Calculated properties

Within DFT-r2SCAN, the recoil ejection of H from the surface of hydrogen-terminated silicon (111) surface with one H on each topmost atom (H on top of the slab with 1 H-Si bond to the surface, kicked 50° off the outward normal along a random unobstructed azimuth, 1.15 nm² lateral cell, 0 K) (remark: Bader's method divides the host's own bonds unreliably) is found to have a mean Bader charge ⟨q_Si⟩ of its bonding partners before the recoil of 0.66 e. Within DFT-r2SCAN, the recoil ejection of SiO from the surface of β-Si$_{3}$N$_{4}$(10-10) surface, modified from bare by replacing 2 N with 3 O (6.0 nm⁻²) (whole SiO group kicked away from the surface along its normal, ligands shared with neighbours included, 3 Si-O and 1 O-Si surface bonds, Si 2.42 Å below the topmost atom, 1.32 nm² slab cell at 0 K) is found to have a mean Bader charge ⟨q_Si⟩ of its bonding partners before the recoil of 3.19 e.